{"compound": "V4N", "space_group": "Pm-3m", "system": "+1% biaxial strain in the (110) plane", "method": "LDA", "average DOS within approximately ±0.2 eV of the Fermi level [states/eV per atom]": 1.161, "total energy per atom referenced to zero strain [meV/atom]": -0.497, "average in-plane normal stress (+ tensile, − compressive) [GPa]": -0.475}
{"compound": "CsMn4O5F", "space_group": "P-4m2", "method": "PBE+U", "volume per atom [Å^3/atom]": 13.5}
{"compound": "Mn2S3 (manganese(III) sulfide)", "space_group": "R-3c", "system": "(0001) plane strained biaxially by -1.5%, remaining dimensions unchanged", "method": "HSE06", "net magnetic moment μ [μB/atom]": 0.00}
{"compound": "MgZn2", "space_group": "C2/c", "system": "(001) biaxial strain, ε = +1%", "method": "PBEsol", "remark": "doubtful", "average in-plane normal stress (+ tensile, − compressive) [GPa]": 1.046}
{"compound": "HfZr3S6Se2", "space_group": "P3m1", "method": "rev-vdW-DF2", "formation energy from the elements [eV/atom]": -1.62}
{"compound": "Mn3AuN", "space_group": "P-4m2", "system": "-1.5% biaxial strain in the (110) plane", "method": "PBEsol", "net magnetic moment μ [μB/atom]": 0.00}
{"compound": "LaHfNO2", "space_group": "Pmma", "method": "LAK", "remark": "doubtful", "hole effective mass (harmonic mean over directions) [m_e]": 0.687}
{"compound": "FrLiHgSe2", "space_group": "I-4m2", "method": "r²SCAN", "formation energy from the elements [eV/atom]": -1.03}
{"compound": "Ag3Zn2F7", "space_group": "I4/mmm", "system": "at 16 GPa", "method": "HSE06", "calculated band-gap energy [eV]": 3.21}
{"compound": "AlB4As5", "space_group": "Imm2", "method": "MACE-MPA-0 (machine-learned potential)", "formation energy from the elements [eV/atom]": 0.03}
{"compound": "Y2Pd2In", "space_group": "P4/mbm", "method": "HSE06", "average DOS within approximately ±0.2 eV of the Fermi level [states/eV per atom]": 0.384}
{"compound": "Ti2Fe2Co2AlGa", "space_group": "P-4m2", "method": "LDA", "remark": "doubtful: it includes the strain energy of another functional's geometry", "formation energy from the elements [eV/atom]": -0.62}
{"compound": "Mn4CoGe", "space_group": "Cmmm", "method": "HSE06", "net magnetic moment μ [μB/atom]": 3.10}
{"compound": "Ni7Sn", "space_group": "Fm-3m", "system": "at 4.5 GPa", "method": "SOGGA", "average DOS within approximately ±0.2 eV of the Fermi level [states/eV per atom]": 1.390, "spin polarisation in the vicinity of the Fermi level [%]": -59.54, "largest atomic spin magnetic moment [μB]": 0.552}
{"compound": "HgN6", "space_group": "P2_1/c", "method": "rev-vdW-DF2", "remark": "doubtful", "conduction-band effective mass [m_e]": 6.67}
{"compound": "YB6 (yttrium hexaboride)", "space_group": "Pm-3m", "method": "LDA", "average DOS within approximately ±0.2 eV of the Fermi level [states/eV per atom]": 0.122}
{"compound": "Ge3SeTe2", "space_group": "Immm", "method": "AM05", "θD^el [K]": 291.0}
{"compound": "Ir3Co", "space_group": "Imm2", "system": "spins parallel", "method": "HSE06", "average DOS within approximately ±0.4 eV of the Fermi level [states/eV per atom]": 0.464, "spin polarisation in the vicinity of the Fermi level [%]": -6.81, "largest atomic spin magnetic moment [μB]": 2.413}
{"compound": "HfTa2Pt2S10", "space_group": "C2/m", "system": "+3% biaxial strain in the (001) plane", "method": "r2SCAN+D3(BJ)", "average DOS within approximately ±0.4 eV of the Fermi level [states/eV per atom]": 0.319, "total energy per atom referenced to zero strain [meV/atom]": 9.604, "average in-plane normal stress (+ tensile, − compressive) [GPa]": 2.484}
{"compound": "CrPt", "space_group": "Pmma", "system": "(001) biaxial strain, ε = -3%", "method": "LDA", "average DOS within approximately ±0.4 eV of the Fermi level [states/eV per atom]": 1.012, "largest atomic spin magnetic moment [μB]": 1.866, "experiment": "unstrained CrPt (CuAuI type, P4/mmm): ordered moment = 2.24 μB (for Cr, 300 K, atomically ordered)"}
{"compound": "Ti2Al3Pt3", "space_group": "R-3m", "method": "r²SCAN", "formation energy from the elements [eV/atom]": -0.76}
{"compound": "PtP", "space_group": "R-3m", "method": "rev-vdW-DF2", "volume per atom [Å^3/atom]": 16.6}
{"compound": "LaCrCl2F4", "space_group": "I4/mmm", "system": "treated as non-magnetic", "method": "r²SCAN", "a [Å]": 5.941, "c [Å]": 10.24, "mass density [g/cm^3]": 3.104, "average nearest-neighbor distance [Å]": 2.046}
{"compound": "Cr6IrRh", "space_group": "Pm-3", "system": "-2% biaxial strain in the (001) plane", "method": "r²SCAN", "mass density [g/cm^3]": 10.62, "average nearest-neighbor distance [Å]": 2.309, "d_min(Ir–first shell) [Å]": 2.535, "maximum first-shell Ir–neighbour separation r_max [Å]": 2.588, "εzz (z normal to the (001) plane) [%]": 1.758}